We ran DFT (r2SCAN) on Sc8CSe3S3 (space group R-3m, rhombohedral) and found that its mean Bader charge on scandium atoms is 1.55 e, its mean Bader charge on carbon atoms is -2.39 e, its mean Bader charge on selenium atoms is -1.55 e and its mean Bader charge on sulfur atoms is -1.77 e.
We ran DFT (r2SCAN) on Zr4Pt (space group I4/m, tetragonal) and found that its mean Bader charge on zirconium atoms is 0.53 e and its mean Bader charge on platinum atoms is -2.12 e.
We ran DFT (r2SCAN) on Ca2GdBiO6 (space group R3, rhombohedral) and found that its mean Bader charge on calcium atoms is 1.60 e, its mean Bader charge on gadolinium atoms is 2.14 e, its mean Bader charge on bismuth atoms is 2.57 e and its mean Bader charge on oxygen atoms is -1.32 e.
We ran DFT (r2SCAN) on kappa-phase Hf9W4S and found that its mean Bader charge on hafnium atoms is 0.87 e, its mean Bader charge on tungsten atoms is -1.53 e and its mean Bader charge on sulfur atoms is -1.73 e.
We ran DFT (r2SCAN) on CaAl2TiO6 (space group C2/c, monoclinic) and found that its mean Bader charge on calcium atoms is 1.63 e, its mean Bader charge on aluminum atoms is 2.58 e, its mean Bader charge on titanium atoms is 2.25 e and its mean Bader charge on oxygen atoms is -1.51 e.
We ran DFT (r2SCAN) on Gd3NSe3 (space group Pnma, orthorhombic) and found that its mean Bader charge on gadolinium atoms is 1.87 e, its mean Bader charge on nitrogen atoms is -1.72 e and its mean Bader charge on selenium atoms is -1.30 e.
When TaFeIrZn (space group F-43m, cubic) is calculated with DFT (r2SCAN), the mean Bader charge on tantalum atoms is 1.31 e, the mean Bader charge on iron atoms is 0.01 e, the mean Bader charge on iridium atoms is -1.59 e and the mean Bader charge on zinc atoms is 0.26 e.
We ran r2SCAN+U on Rb4CuHg3F12 (space group I4/mmm, tetragonal) and found that its mean Bader charge on rubidium atoms is 0.92 e, its mean Bader charge on copper atoms is 1.43 e, its mean Bader charge on mercury atoms is 1.31 e and its mean Bader charge on fluorine atoms is -0.75 e.
We ran DFT (r2SCAN) on ScIrPtZn (space group Pmmm) and found that its mean Bader charge on scandium atoms is 1.65 e, its mean Bader charge on iridium atoms is -1.01 e, its mean Bader charge on platinum atoms is -1.06 e and its mean Bader charge on zinc atoms is 0.42 e.
We ran DFT (r2SCAN) on AcCuZnP2 (space group P3m1, trigonal) and found that its mean Bader charge on actinium atoms is 1.79 e, its mean Bader charge on copper atoms is 0.22 e, its mean Bader charge on zinc atoms is 0.63 e and its mean Bader charge on phosphorus atoms is -1.32 e.
When SrPuO2(SeO3)2 (space group P-1, triclinic) is calculated with r2SCAN+U, the mean Bader charge on strontium atoms is 1.69 e, the mean Bader charge on plutonium atoms is 2.80 e, the mean Bader charge on selenium atoms is 2.08 e and the mean Bader charge on oxygen atoms is -1.08 e.
We ran DFT (r2SCAN) on Ca4Bi2O9 (space group P-3c1, trigonal) and found that its mean Bader charge on calcium atoms is 1.60 e, its mean Bader charge on bismuth atoms is 2.52 e and its mean Bader charge on oxygen atoms is -1.27 e.
We ran r2SCAN+rVV10 on Ce2Sb (space group I4/mmm, tetragonal) and found that its mean Bader charge on cerium atoms is 0.88 e and its mean Bader charge on antimony atoms is -1.77 e.
When Pt3Sn2Sb (space group Cmcm, orthorhombic) is calculated with DFT (r2SCAN), the mean Bader charge on platinum atoms is -0.85 e, the mean Bader charge on tin atoms is 0.92 e and the mean Bader charge on antimony atoms is 0.70 e.
When Ca2NiZn2 (space group Ibam, orthorhombic) is calculated with DFT (r2SCAN), the mean Bader charge on calcium atoms is 1.36 e, the mean Bader charge on nickel atoms is -0.79 e and the mean Bader charge on zinc atoms is -0.96 e.
When Ba3CaPdO6 (space group R-3c) is calculated with DFT (r2SCAN), the mean Bader charge on barium atoms is 1.54 e, the mean Bader charge on calcium atoms is 1.52 e, the mean Bader charge on palladium atoms is 1.33 e and the mean Bader charge on oxygen atoms is -1.25 e.